Calculated properties

## gaseous Re(NMe2), name: (dimethylamido)rhenium
CCSD(T)//ωB97X-D3(BJ) results
remark: not checked against measurements; includes a large, rough spin-orbit shift
anion vertical detachment energy: 0.80 eV

## gaseous AsHEt, name: ethylhydridoarsenic
ωB97X-D3(BJ) results
As-H distance (center to ligand): 1.524 Å
As-C distance (center to ligand): 1.967 Å
C-As-H angle: 95 degrees